Computed values

1. In6AlPAs6 (Imm2): DFT (LDA) theoretical gap between filled and empty levels 0.000 eV
2. C-type Gd2O3, molybdenum replacing gadolinium (Mo_Gd) (site 2 of 2), 1 of 16 replaced: hybrid DFT (HSE06) theoretical gap between filled and empty levels 2.457 eV, net spin moment of the cell 108 μB, largest spin moment on one atom 6.933 μB
3. AsOF (Pna21), Sn substituting for As, 1 in 8: DD-r²SCANH theoretical gap between filled and empty levels 4.115 eV, net spin moment of the cell 1 μB, largest spin moment on one atom 0.462 μB
4. lithium osmium fluoride LiOsF6 (R-3): hybrid DFT (HSE06) theoretical gap between filled and empty levels 3.548 eV, largest spin moment on one atom 1.725 μB
5. SnGe5Si2 (Amm2), arsenic replacing silicon (As_Si), 1 of 8 replaced: DFT (r2SCAN) theoretical gap between filled and empty levels 0.000 eV
6. yttrium lutetium scandium oxide Y2LuScO6 (P-6m2), nitrogen replacing oxygen (N_O) (next to 3 Lu), 1 of 18 replaced: hybrid DFT (HSE06) theoretical gap between filled and empty levels 2.634 eV, net spin moment of the cell 1 μB, largest spin moment on one atom 0.678 μB
7. beryllium mercury telluride BeHg5Te6 (Cm), gold replacing mercury (Au_Hg) (site 1 of 3), 1 of 15 replaced: rev-vdW-DF2 theoretical gap between filled and empty levels 0.000 eV
8. AlSc4N5 (R-3m): AM05 theoretical gap between filled and empty levels 0.079 eV
9. magnesium zinc telluride MgZn5Te6 (P3m1), gold replacing zinc (Au_Zn) (site 2 of 5), 1 of 15 replaced: PBEsol+D3(BJ) theoretical gap between filled and empty levels 0.000 eV
10. Hg3S2Se (Cm), indium replacing mercury (In_Hg) (next to 3 S and 1 Se), 1 of 18 replaced: hybrid DFT (HSE06) theoretical gap between filled and empty levels 0.000 eV
11. α-OsP4 (P2_1/c), neutral phosphorus monovacancy (V_P) (next to 2 Os and 2 P), 30 atoms per supercell: r²SCAN+rVV10 theoretical gap between filled and empty levels 0.020 eV
12. Ti-Rh-Cu-Sn compound TiRhCuSn (F-43m): rev-vdW-DF2 theoretical gap between filled and empty levels 0.017 eV
13. Mg2Sn2P3As (C2), Ge substituting for P (site 1 of 2), 1 in 12: HISS theoretical gap between filled and empty levels 0.819 eV, net spin moment of the cell 1 μB, largest spin moment on one atom 0.358 μB
14. CaNi4O8 (R-3m): MGGAC theoretical gap between filled and empty levels 0.153 eV
15. zirconium ruthenium iodide ZrRuI6 (P31m), yttrium replacing zirconium (Y_Zr), 1 of 6 replaced: DD-r²SCANH theoretical gap between filled and empty levels 1.345 eV, net spin moment of the cell 1 μB, largest spin moment on one atom 0.934 μB
16. HgB4O7 (Pmn2_1), aluminum replacing boron (Al_B) (site 2 of 2), 1 of 16 replaced: HSE12s theoretical gap between filled and empty levels 3.781 eV
17. In8PAs3Sb4 (Pm): DFT (LDA) theoretical gap between filled and empty levels 0.000 eV
18. Ge5C (P-3m1), silicon replacing germanium (Si_Ge) (site 4 of 5), 1 of 40 replaced: DFT (r2SCAN) theoretical gap between filled and empty levels 0.000 eV
19. H4CoO2Br2 (C2/m), neutral copper in an interstitial position (Cu_i), 27 atoms per supercell: hybrid DFT (HSE06) theoretical gap between filled and empty levels 1.176 eV, net spin moment of the cell 8 μB, largest spin moment on one atom 2.626 μB
20. Ba3SiO5 (I4/mcm), beryllium replacing silicon (Be_Si), 1 of 4 replaced: DSH theoretical gap between filled and empty levels 3.643 eV, net spin moment of the cell 2 μB, largest spin moment on one atom 0.476 μB
21. In2AsSb (P1): hybrid DFT (HSE06) theoretical gap between filled and empty levels 0.113 eV
22. barium lanthanum ruthenium oxide BaLa2RuO6 (R-3): HISS theoretical gap between filled and empty levels 3.176 eV, largest spin moment on one atom 1.458 μB
23. Cd2Hg2ZnTe5 (I-4m2), As substituting for Te (next to 4 Hg), 10% As: DFT (PBEsol) theoretical gap between filled and empty levels 0.000 eV
24. moissanite-6H (SiC), lithium replacing silicon (Li_Si) (site 1 of 3), 1 of 24 replaced: DD-RSH-CAM theoretical gap between filled and empty levels 0.000 eV, largest spin moment on one atom 0.275 μB
25. GaIn6As2Sb5 (Cm), neutral arsenic monovacancy (V_As) (next to 3 Ga and 1 In), 42 atoms per supercell: hybrid DFT (HSE06) theoretical gap between filled and empty levels 0.000 eV
26. ZnCd5Se2Te4 (P3m1), arsenic replacing tellurium (As_Te) (site 2 of 4), 1 of 16 replaced: DFT (PBEsol) theoretical gap between filled and empty levels 0.000 eV
27. SnGe6Si9 (Pm), neutral Sn-on-Si antisite (site 2 of 9), 32-atom cell: rev-vdW-DF2 theoretical gap between filled and empty levels 0.081 eV
28. potassium gold telluride KAuTe (P6_3/mmc), lead replacing gold (Pb_Au), 12.5% Pb doping: DFT (r2SCAN) (remark: doubtful: the moment doesn't fit the electron count, so bands are partly filled on this k-mesh) theoretical gap between filled and empty levels 0.000 eV
29. CaGe3S4 (Pm), neutral hydrogen in an interstitial position (H_i), 32 atoms per supercell: r²SCAN+rVV10 theoretical gap between filled and empty levels 0.000 eV
30. rhombohedral double perovskite TaBiBa2O6, platinum replacing bismuth (Pt_Bi), 1 of 4 replaced: LC-ωPBE theoretical gap between filled and empty levels 0.000 eV, net spin moment of the cell 1 μB, largest spin moment on one atom 0.860 μB
31. CdRb2Se2O6 (R-3m), phosphorus replacing oxygen (P_O), 1 of 24 replaced: DD-r²SCANH theoretical gap between filled and empty levels 3.513 eV, net spin moment of the cell 1 μB, largest spin moment on one atom 0.454 μB
32. In6NP5 (P3m1), neutral nitrogen on the indium site (N_In) (site 1 of 6), 36 atoms per supercell: DFT (PBEsol) theoretical gap between filled and empty levels 0.000 eV